At the r2SCAN meta-GGA level, Zn3(AsO4)2 (space group P2_1/c) shows a ΔHf of -1.51 eV/atom.
According to r2SCAN meta-GGA, the yttrium iridium phosphide YIr2P (space group Pnma) has a ΔHf of -0.92 eV/atom.
According to r²SCAN+rVV10, KGeP (space group P6_3mc) has a ΔHf of -0.39 eV/atom.
According to r2SCAN meta-GGA, Sc2SbO (space group Pmmn) has a ΔHf of -2.17 eV/atom.